Calculated properties

compound	case	theory	remark	result
gaseous GaCl(OH)	name: chloro(hydroxo)gallium	r²SCAN-D4//ωB97X-D3(BJ)	not checked against measurements	first vertical ionization energy 9.14 eV; adiabatic ionisation energy 8.11 eV; vertical electron affinity (VEA) 1.87 eV; EA_ad 2.54 eV; vertical detachment energy of the anion 3.17 eV
gaseous Ni(PMe3)	name: (trimethylphosphine)nickel	ωB97M-V//ωB97X-D3(BJ)	not checked against measurements; unsure, as CCSD(T) disagrees; the double hybrid and the other functionals disagree; a ground state's spin is unsure	first vertical ionization energy 5.39 eV; adiabatic ionisation energy 5.24 eV; adiabatic electron affinity (AEA) with the anion as a loose complex of fragments 0.23 eV
gaseous SnMe3(GeH3)	name: (germyl)trimethyltin	PBE0-D3(BJ)//ωB97X-D3(BJ)	not checked against measurements	first vertical ionization energy 8.98 eV; adiabatic ionisation energy 8.13 eV
gaseous Ge(CH2Ph)Cl3	name: (benzyl)trichlorogermane	ωB97M-V//ωB97X-D3(BJ)	not checked against measurements	first vertical ionization energy 9.01 eV; adiabatic ionisation energy 8.71 eV; EA_ad 1.42 eV; vertical detachment energy of the anion 3.25 eV